First-principles data

Task: estimate the r2SCAN meta-GGA result for the C-O pair (interstitial C and interstitial O) in Cu (Fm-3m) (108-site supercell, 4.34 Å apart, sharing no host neighbours, C beside 6 Cu, O beside 6 Cu).
Answer: relaxation volume change ΔV$_{rel}$ on pairing -0.2 Å³, maximum host-atom displacement 0.19 angstrom, Bader charge on C -0.93 e, nearest C–Cu separation 1.90 angstrom, Bader charge on O -1.14 e and nearest O–Cu separation 1.96 angstrom

Task: estimate the r2SCAN meta-GGA result for the substitutional Ti-Ti pair on Al sites in aluminium (Al) (Fm$\bar{3}$m, No. 225) (108-site supercell, 2.86 Å apart, on lattice sites 2.82 Å apart, sharing 4 host neighbours).
Answer: relaxation volume change ΔV$_{rel}$ on pairing 0.4 Å³, maximum host-atom displacement 0.04 angstrom, Bader charge on Ti 0.88 e, nearest Ti–Al separation 2.79 angstrom and off-centre shift of titanium relative to its lattice site 0.02 angstrom